We ran r2SCAN ΔSCF on r2SCAN+rVV10 geometries on a surface Ga atom (bonded to 3 N, and to Cl of the adsorbate; level with the adsorbate-free surface's top heavy atom) beside reacted HCl (split into Cl (on Ga) and H (on N)) on bare GaN (10-10) substrate (coverage = 1.01/nm2) (remark: its lab check passed, but had no case like this; other products may be lower) and found that its Ga 2p3/2 core-level shift with respect to the substrate line is 0.58 eV, its Ga 2p3/2 core-level shift excluding final-state screening, relative to the same line of the substrate is 0.30 eV and its relaxation contribution to the Ga 2p3/2 chemical shift with respect to the substrate peak is 0.28 eV. When a surface Ga atom (bonded to 3 O, and to S of the adsorbate; 0.1 Å below the adsorbate-free surface's top heavy atom) beside intact adsorbed EtSH on bare β-Ga2O3 (010) surface (coverage = 0.73/nm2) is calculated with HSE06 ΔSCF on r2SCAN+rVV10 geometries (remark: its lab check passed, but had no case like this; the surface is metastable, as it has a lower form; at best metastable, as a reacted form is lower), the Ga 2p3/2 core-level shift with respect to the substrate line is -0.19 eV. When a Ga atom (in C2H6Ga; bonded to 2 C, and to 2 O of the surface) of the adsorbed product of the step O-H* + GaMe3 → O-GaMe2* + CH4 on surface-hydroxylated anatase TiO2(001) (4.7 OH_t/nm²) (coverage = 0.78/nm2) is calculated with PBEsol ΔSCF on r2SCAN+rVV10 geometries (remark: not checked against measurements; the real surface's full reconstruction is left out; the product may have lower forms), the Ga 2p3/2 binding energy minus that of Ga bonded to 3 C in gaseous trimethylgallium is -0.96 eV. When a Ga atom (in C2H6Ga; bonded to 2 C, and to As of the surface) of reacted GaMe3 (split into C2H6Ga (on As) and CH3 (on Ga)) on bare In0.5Ga0.5As (110) substrate (coverage = 0.69/nm2) is calculated with r2SCAN ΔSCF on r2SCAN+rVV10 geometries (remark: not checked against measurements; the alloy is an ordered stand-in; other products may be lower), the Ga 2p3/2 binding energy minus that of Ga bonded to 3 C in gaseous trimethylgallium is -0.87 eV, the ΔE_IS(Ga 2p3/2) relative to Ga bonded to 3 C in gaseous GaMe3 is 1.41 eV and the screening contribution to the Ga 2p3/2 binding-energy shift relative to gas-phase TMGa (Ga bonded to 3 C) is -2.28 eV.